compound  space group  case  method  remark  result
aluminium  Fm-3m  freestanding [100]-oriented nanowire, 2.35 nm in diameter,, 109 atoms per unit cell  DFT-r2SCAN  -  share of the bulk's bonds lost in the ideal cut (bonds of up to 3.38 Å) 12 %; share of undercoordinated atoms in the ideal cut 37 %
isolated slab with 3 metal-atom layers built from bulk Fm-3m HfO$_{2}$ in the (111) orientation  -  clean slab with symmetry constraints  r2SCAN+rVV10  not checked against measurements; keeps its phase only while its symmetry is held  surface stress along the cell's 7.13 Å edge (positive if tensile) 6.18 N/m; surface stress perpendicular to the cell's 7.13 Å edge (positive if tensile) 6.17 N/m; magnitude of the shear surface stress along the cell's 7.13 Å edge 0.01 N/m
rearranged form of fluorinated β-Ga2O3(010), with terminal F and bridging F, after adsorbing 4.4 HF per nm²  -  removal of one surface atom as GaF3(g), 1.37 nm² cell  HSE06//r2SCAN+rVV10  not checked against measurements; a rebuilt layer, which a real surface needn't reach; an upper bound  removal energy (at the easiest site found, with any ligands taken from the surface) 2.14 eV
rutile cell of 8 TiO$_{2}$ formula units with 2 Ti replaced with Al and 1 O atom removed  -  lowest-energy config. found, (110) film strained to match MoO$_{2}$, s.g. P1, ideal rutile axes a ≤ b  r2SCAN+rVV10  not checked against measurements  lattice constant a 4.717 Å; lattice constant b 4.718 Å; lattice constant c 2.781 Å; volume per formula unit 30.93 Å³; largest deviation of a cell angle from 90° 1.4 degrees
CH$_{3}$C(N)NC(CH$_{2}$)O(ads) → CH$_{3}$C(N)NCCH$_{2}$(ads) + O(ads) on the Cu(111) surface  -  -  r2SCAN+rVV10//rev-vdW-DF2  not checked against measurements  reaction energy (each species adsorbed separately) 0.97 eV
Rh(111) under a methylated silica monolayer that faces it with 4 metal-bound oxygens per Si8O12 cell  -  a model of a low-k dielectric  DFT-r2SCAN  not checked against measurements; an idealized interface; one of the cells came out magnetic  energy gained as the hydroxylated monolayer bonds to the metal and releases H2 (positive if favorable) -0.063 J/m²
C  Fd-3m  Bi on C's site, charge +1, no free-carrier scattering, 1e20 defects/cm³  PBEsol (partly with r2SCAN force constants) + T-matrix and Boltzmann transport  the same calculation in r2SCAN missed its lab check on dopants that give free carriers; from a small supercell, whose images affect the defect strongly  mean phonon-defect scattering rate (4 THz) 130 ns⁻¹; mean phonon-defect scattering rate (6 THz) 250 ns⁻¹; mean phonon-defect scattering rate (8 THz) 73 ns⁻¹; mean phonon-defect scattering rate (12 THz) 62 ns⁻¹; mean phonon-defect scattering rate (16 THz) 110 ns⁻¹; mean phonon-defect scattering rate (24 THz) 110 ns⁻¹
indium monophosphide  -  palladium interstitial defect (Pd$_{\mathrm{i}}$), best-case growth conditions for incorporation, μ_Pd = -0.83 eV with the elemental standard state as zero  r2SCAN+rVV10 with HSE06 band edges  a lower state may be missing; the defect may not keep this charge in a larger cell; not checked against measurements  formation energy with Fermi level at valence band top (charge +3) 2.18 eV
amorphous In-Ga-Zn oxide (In:Ga:Zn = 1:4:1)  -  In atom (neighbours O at 2.09, 2.17, 2.21, 2.31 and 2.32 Å; H at 1.86 Å; nearest metal Ga at 2.91 Å; 1.86 Å from the defect) at interstitial H (charge -1; as H on metal; nearest metals In at 1.9 Å, In at 2.0 Å, Zn at 2.8 Å, In at 2.9 Å and Ga at 3.2 Å)  r2SCAN ΔSCF  not checked against measurements; a learned potential made the glass; usually not the lowest form at this charge; without the cell's charged background, about 0.2 eV higher per unit of positive charge  core-level In 3d binding-energy shift (relative to its element's mean in the defect-free film) -0.08 eV
Al3V  I4/mmm  D022 structure  DFT-PBEsol  not checked against measurements  Schottky defect formation energy per formula unit (defects far apart) 6.74 eV; antisite pair formation energy (defects far apart) 3.15 eV; Al Frenkel pair formation energy (defects far apart) 6.82 eV; V Frenkel pair formation energy (defects far apart) 6.02 eV
CH$_{3}$CHCH$_{2}$* → CH$_{3}$CHCH* + H* on Al/Co-terminated CoAl(110)  -  -  optB88-vdW//rev-vdW-DF2  not checked against measurements  reaction energy (each species adsorbed separately) -0.21 eV
α-cristobalite SiO$_{2}$(101) surface with 4.9 single silanol groups per nm²  -  C atom (in C6H16HfN2; bonded to 2 H, N and C; one of 2 alike) of the adsorbed product of the step O-H* + O-Hf(NEtMe)3* → (O)2Hf(NEtMe)2* + HNEtMe (earlier: Hf(NEtMe)4 binds at O-H and loses NEtMe as HNEtMe), at a coverage of 0.61/nm²  HSE06 ΔSCF on r2SCAN+rVV10 geometries  not checked against measurements; the product may have lower forms  core-level C 1s binding-energy shift (relative to C bonded to 2 H, N and C in gaseous Hf(NEtMe)4) 0.34 eV
near-interface Si dangling bond with three O back-bonds at SiO$_{2}$/Si-strained Si$_{0.75}$Ge$_{0.25}$(001)  -  3.6 Å into the amorphous SiO2 from interface 2, total charge 0, reaction: Si-H + HCl → Si-Cl + H2  HISS + transition-state theory with a kT/h prefactor  one path at one site in one model; not checked against measurements  log10 of the zero-point-corrected forward rate per second (at 125 °C) -9.5; log10 of the zero-point-corrected forward rate per second (at 400 °C) -0.1; log10 of the zero-point-corrected reverse rate per second (at 125 °C) -15.4; log10 of the zero-point-corrected reverse rate per second (at 400 °C) -3.6
hydroxylated wurtzite ZnO(0001), with 5.6 bridging OH per nm²  -  etch step *Zn + *OH + HCl(g) → *Zn-Cl + H2O(g) (HCl turning OH into H2O), 1.08 nm² cell  rev-vdW-DF2//r2SCAN+rVV10  not checked against measurements; no saddle was found; the polar slab has an unscreened field  overall barrier (largest rise from any state to a later one, desorption included) 1.00 eV
amorphous SiBCN containing 8 atomic percent hydrogen (modeled as Si$_{28}$B$_{24}$N$_{54}$C$_{8}$H$_{10}$)  -  reaction Si-N + HF → Si-F + H-N of one molecule with one Si-N bond, single typical site: bond length 1.78 Å, Si under attack with 4 N neighbors, departing N with 3 Si neighbors and angles to the bond of 111° and 122°  transition-state theory on r2SCAN+rVV10  not checked against measurements; the glass is a bond-switching model; this glass's gap and easiest reactions may be those of defects; may be several orders of magnitude too high; no tunnelling or back reaction  log10 of the rate constant in s⁻¹ (once the molecule is beside the bond, 25 °C) -9.9; log10 of the rate per bond in s⁻¹ (in equilibrium with the gas at 1 bar, 25 °C) -9.9
O-precovered Ru(0001) (0.25 ML, hcp hollows, 2×2 overlayer)  -  reaction Hf(NMe2)4 → Hf(NMe2)3* + NMe2* (dissociative adsorption), 1.01 nm² slab cell  r2SCAN+rVV10  this method missed its lab check on barriers; crowded by its periodic images  activation barrier (from the adsorbed state) 0.20 eV; transition-state energy (relative to the separated reactants) -3.02 eV; reverse barrier 0.04 eV; overall barrier (largest rise from any state to a later one) 0.20 eV